Computed values

compound	case	theory	remark	result
thermal ALD of Al3Ti on Al-terminated Al3Ti(110) from Ti(CH3)2Cp2, then Al(CH3)3, then H2	doses: 10 Pa for 2 s then 100 Pa for 10 s then 100 Pa for 10 s, with 5 s purges	a mean-field microkinetic model on optB88-vdW//rev-vdW-DF2 (worse than guessing on published processes)	this model missed its lab check; the model has no sink for the precursor's carbon, so any that stays limits growth; saturation is unsure, as dense layers rebuild the surface; no growth of Al3Ti, with solid TiC favoured; that may be false, as this functional puts deposition too far uphill	net Al growth per cycle (100 °C) 0.00 atoms/nm²; net Ti growth per cycle (100 °C) 0.00 atoms/nm²
TiAl thermal ALD (Ti(CH3CH(CH3)O)4/purge/Al(CH3)2Cl/purge/H2/purge) on γ-TiAl(110) with Al termination	doses: 10 Pa for 2 s then 100 Pa for 10 s then 100 Pa for 10 s, with 5 s purges	a mean-field microkinetic model on optB88-vdW//rev-vdW-DF2 (worse than guessing on published processes)	this model missed its lab check; the model has no sink for the precursor's carbon, so any that stays limits growth; some by-products' volatility is assumed; saturation is unsure, as dense layers rebuild the surface; no growth of TiAl, with solid C favoured; that may be false, as this functional puts deposition too far uphill; the co-reactant alone keeps depositing its own metal; not yet steady	net Al growth per cycle (300 °C) 0.38 atoms/nm²; net Ti growth per cycle (300 °C) 0.00 atoms/nm²
thermal ALD of RuAl on Al-terminated RuAl(100) from Ru(EtCp)2, then AlH(CH3)2	doses: 10 Pa for 2 s then 100 Pa for 10 s, with 5 s purges	a mean-field microkinetic model on rev-vdW-DF2 (worse than guessing on published processes)	this model missed its lab check; depends on steps whose barriers are unknown; the model has no sink for the precursor's carbon, so any that stays limits growth; the cycles deposit an excess of the co-reactant's metal; the co-reactant alone keeps depositing its own metal	net Al growth per cycle (300 °C) 27 atoms/nm²; net Ru growth per cycle (300 °C) 0.00 atoms/nm²; net Al growth per cycle (400 °C) 2000 atoms/nm²; net Ru growth per cycle (400 °C) 0.00 atoms/nm²
thermal ALD of IrAl on Al/Ir-terminated IrAl(110) from IrH(PF3)4, then AlCl3, then H2	doses: 10 Pa for 2 s then 100 Pa for 10 s then 100 Pa for 10 s, with 5 s purges	a mean-field microkinetic model on r2SCAN+rVV10//rev-vdW-DF2 (worse than guessing on published processes)	this model missed its lab check; growth from the precursor alone may be false; no growth of IrAl, with solid IrP2 favoured; that may be false, as this functional puts deposition too far uphill; not yet steady	net Al growth per cycle (200 °C) 0.012 atoms/nm²; net Ir growth per cycle (200 °C) 0.00 atoms/nm²